DFT results

PBEsol (partly with r²SCAN force constants) + T-matrix and Boltzmann transport run on rutile stannic oxide, C-on-O substitution, orientation-averaged, 1E20 defects/cm3, defect charge -1 e, 1 unpaired e⁻, free-carrier scattering not included (remark: the same calculation in r2SCAN missed its lab check on dopants that give free carriers; the defect's scattering is probably a little low; leaves out scattering by the defect's spin or reorientation) finished: κph at T = 200 K = 54.7 W/(m·K), κph at T = 400 K = 25.0 W/(m·K), κph at T = 600 K = 16.1 W/(m·K)
HSE06 (partly with r²SCAN force constants) + T-matrix and Boltzmann transport run on germanium-I, Ir at a substitutional site, uncharged, spin moment 1 μB per defect, 1e20 defects per cm³ (remark: the same calculation in r2SCAN missed its lab check; leaves out scattering by the defect's spin or reorientation; from a small supercell, whose images affect the defect strongly) finished: κph at T = 200 K = 39.3 W/(m·K), κph at T = 400 K = 24.1 W/(m·K), κph at T = 600 K = 17.8 W/(m·K)
r²SCAN + T-matrix and Boltzmann transport run on hexagonal gallium(III) nitride, Bi-on-Ga substitution, charge state +2, free-carrier scattering neglected, defect concentration 1 × 10²⁰ cm⁻³, directionally averaged (remark: this method missed its lab check on dopants that give free carriers; the defect's scattering is probably a little low) finished: κph at T = 200 K = 122 W/(m·K), κph at T = 400 K = 73.8 W/(m·K), κph at T = 600 K = 55.7 W/(m·K)
HSE06 (partly with r²SCAN force constants) + T-matrix and Boltzmann transport run on corundum-type gallia, Fe-on-Ga substitution, 1 × 10^20 defects per cm^3, each with charge +2 and 3 unpaired electrons, no scattering by free carriers, mean over crystal directions (remark: the same calculation in r2SCAN missed its lab check on dopants that give free carriers; the defect's scattering is probably a little low; leaves out scattering by the defect's spin or reorientation) finished: κph at T = 200 K = 21.2 W/(m·K), κph at T = 400 K = 9.85 W/(m·K), κph at T = 600 K = 6.62 W/(m·K)